DFT results

Q: What does r2SCAN+rVV10 give for Cl7RbTi6 (P3)?
A: The density is 3.34 g/cm³, the energy above competing phases is 48 meV/atom, the cohesive energy is 4.35 eV/atom and the states at Fermi level is 0.18 per eV per atom.

Task: estimate the DFT-r2SCAN result for BaS3Si(100) surface (Pnma).
Answer: surface energy 0.43 J/m²

Q: What does r2SCAN+rVV10 give for LaTe2Tl (P63/mmc)?
A: The net magnetic moment is 0.00 μB per atom.

Task: estimate the BEEF-vdW, on RPBE's structures result for the (01-1) surface of Ag4Co3ReTe16 (P-1) (slab: large).
Answer: adsorption energy of H by BEEF-vdW -0.10 eV, adsorption energy of Cl by BEEF-vdW -0.80 eV and adsorption energy of H less that of Cl by BEEF-vdW 0.70 eV